Simulation summary

Within PBEsol, monoclinic AuAsTe in P2₁/c, no. 14 is found to have an a-axis lattice constant of 6.153 Å, a b lattice parameter of 5.794 Å, a unit-cell parameter c of 8.634 Å, a density ρ of 8.624 g/cm3, a mean distance to the closest neighbouring atom of 2.570 Å and a ∠(a, c) of the conventional cell of 91.73 degrees.
tetragonal Be₂SnSiAs₄ in I4̄, no. 82 was studied in HSE06, where its theoretical band gap equals 1.35 eV.
Within PET-OMat-S (machine-learned potential), the (010) face of orthorhombic HgZn₂O₃ in Fdd2, no. 43 (5.1 Å film) is found to have a surface energy γ of 0.47 J/m2.
A Hf substitutional on Nb (HfNb) in tetragonal Ba₂FeNbO₆ in P4/mmm, no. 123 (1 in 4) was studied in HSE06 (remark: not the ground state; doubtful), where its net spin magnetic moment per cell equals 19 μB.
Within PBEsol, W substituting for V in Hf2Nb2VC5 in R3m (1 in 4) is found to have an energy of substitution of 0.55 eV.
Within PBEsol, a Se substitutional on Cl (SeCl) in monoclinic Ba₄As₂ClI in P2/m, no. 10 (1 in 4) is found to have an energy of substitution of 1.39 eV.
Within HSE06, cubic Rb₂NbCl₆ in Fm3̄m, no. 225 is found to have a theoretical band gap of 0.00 eV.
Within PBEsol, TiPt4 in Imma is found to have a theoretical band gap of 0.00 eV.
A Pd substitutional on Sn (PdSn) in NiAs-type SnCu in P6₃/mmc, no. 194 (25% Pd) was studied in LDA, where its DOS within ~0.4 eV of EF equals 0.429 states/eV per atom.
Within PBEsol, an As substitutional on S (AsS) in tetragonal Be₂SSe in P4̄m2, no. 115 (1 in 16) is found to have an energy of substitution of 3.24 eV.
Hg2SSe in I-42d was studied in MACE-MPA-0 (machine-learned potential), where its elastic stiffness c44 equals 21.62 GPa, its ν_VRH equals 0.361, its longitudinal wave velocity of the polycrystalline aggregate equals 2.891 km/s, its polycrystalline transverse sound velocity equals 1.350 km/s and its elastic-constant Debye temperature TD equals 147.2 K.
Within PBEsol, monoclinic Mn₆Co₆WGe₅ in Cm, no. 8 (close pair) is found to have a shortest W–W distance of 3.029 Å.
The (100) face of orthorhombic InMnF₃ in Ama2, no. 40 (8.1 Å film) was studied in HSE06 (remark: not the ground state), where its E_vac − E_VBM equals 5.83 eV.
Within r2SCAN, a Se substitutional on P (SeP) (site 2 of 3) in tetragonal Zn₃P₂ (1 in 16) is found to have an a-axis lattice constant of 8.075 Å, a unit-cell parameter c of 11.31 Å, a mean dopant-site bond length (CN = 4) of 2.473 Å and a relative change in volume per atom of 0.878 %.
The (010) face of monoclinic Sc₃NO₃ in P2₁/m, no. 11 (6.3 Å film) was studied in r2SCAN, where its E_vac − E_VBM equals 5.00 eV.
Within PBEsol, orthorhombic W₅Ag in Cmmm, no. 65 (remark: without LO-TO splitting) is found to have a highest optical phonon frequency at Γ of 205 1/cm.